a vacant O site near the interface of orthorhombic-phase HfO2(100) on amorphous SiO2 (site 5.7 Å deep in the orthorhombic HfO2 layer from interface 2, bound to 3 Hf atoms) was studied in HISS (remark: one site in one model; a metastable level in HSE06; the same calculation in HSE06 missed its lab check), where its Fermi energy, from the orthorhombic HfO2 VBM, at which charge states 0 and -1 are equally stable equals 6.14 eV and its Fermi energy, from the orthorhombic HfO2 VBM, at which charge states -1 and -2 are equally stable equals 6.08 eV.